Calculated properties

titanium arsenide Ti₃As₄ (space group No. 220) / PET-OMat-S (machine-learned potential) (remark: without LO-TO splitting) / highest phonon wavenumber at q = 0 (without LO–TO splitting): 231 cm^-1
Zr2Co2NiPd (space group C2/m) / HSE / electronic density of states near the Fermi level (within about 0.2 eV): 0.735 states/eV per atom
TiSi₃C₄ (space group No. 115) / M08-SO / theoretical E_g^dir: 4.852 eV
TiTaSnSe6 (space group P3m1) / rVV10 / electronic density of states near the Fermi level (within about 0.2 eV): 0.385 states/eV per atom / shear modulus (VRH average): 21.37 GPa / VRH Young's modulus: 54.10 GPa / C11: 109.2 GPa / C12: 28.88 GPa / C13: 15.41 GPa
ScGa4N5 (space group I-4m2), on the lattice of ScAl4N5 / B3PW91 / theoretical E_g^dir: 4.020 eV
Ba4Zn2Sb3P (space group Cm) / PBEsol0 / theoretical energy band gap: 1.51 eV
Ge₂SnTe₃S (space group No. 8) / r²SCAN / shear sound speed (polycrystalline): 1.437 km/s / Θ_D (elastic): 155.2 K
ordered InSe₀.₅S₀.₅ (space group No. 8), -2% uniaxial strain parallel to [010] / rev-vdW-DF2 (remark: doubtful: two programs disagree under rev-vdW-DF2) / theoretical energy band gap: 1.00 eV
Ca-La-Ir-Ru compound Ca₄La₄IrRu (space group No. 139), ε_biax = +1% in the (001) plane / r²SCAN (remark: without LO-TO splitting) / highest phonon wavenumber at q = 0 (without LO–TO splitting): 211 cm^-1
In5Ga3P8 (space group R3m) / HSE / theoretical energy band gap: 1.45 eV
ordered Zn₀.₂₅Cd₀.₅Hg₀.₂₅S (space group No. 111) / r²SCAN / cell volume per atom: 23.9 Å³/atom
lanthanum osmium silicide LaOs₂Si₂ (space group No. 139) / HSE / theoretical energy band gap: 0.00 eV
ordered In₀.₆Al₀.₄N (space group No. 44) / sX-LDA / theoretical energy band gap: 1.39 eV [measured: In0.6Al0.4N (alloy, P63mc): optical gap 2.3 eV (film, 298 K, apparent gap, high residual carrier concentration, optical transmittance)]
Hf2ZrS2Se4 (space group C2/m), -2% biaxial strain in the (001) plane / HSE06+D3(BJ) / theoretical energy band gap: 0.68 eV
Ga₅N₃O₃ (space group No. 25) / r²SCAN+D3(BJ) / maximum zone-centre vibrational frequency of the computational cell: 859.9 cm^-1
Ag2CdSnSe4 (space group I-42m) / r²SCAN+rVV10 / cell volume per atom: 27.5 Å³/atom